Calculated properties

[DD-PBE0 on HSE06 geometries] monoclinic HfO2 in P21/c, S on O's site next to Sr on Hf's site, charge +1, spin 1/2, on the O site with 3 Hf at a mean 2.08 Å, about C1 symmetry, nucleus: O with 1 S at 1.66 Å, 2 Hf at 2.19 to 2.25 Å and 1 Sr at 2.46 Å, 1.66 Å from the atom with the most spin (remark: this charge is never the stable one): a_iso(¹⁷O) = -23.0 MHz, anisotropic ¹⁷O hyperfine coupling constant b (A∥ = a + 2b) = -24.8 MHz, ¹⁷O quadrupole coupling constant = -8.01 MHz, integrated spin magnetization in the atom's Voronoi volume = 0.137 electrons